crystal & system & functional & remark & core-level O 1s binding-energy shift (relative to its element's mean in the defect-free film) [eV] \\
\hline
amorphous InGaZnO4 (cooled at 3 K/ps) & O atom (of a hydroxyl; neighbours Ga at 1.90 Å (which has 4 O), Ga at 2.03 Å (5 O); H at 0.978 Å; 0.98 Å from the defect) at interstitial H (charge +1; as a hydroxyl; nearest metals Ga at 2.3 Å, Ga at 2.4 Å, In at 2.6 Å, Ga at 3.0 Å and Ga at 3.0 Å) & LAK ΔSCF on r²SCAN geometries & a learned potential made the glass; without the cell's charged background, about 0.2 eV higher per unit of positive charge & 1.47 \\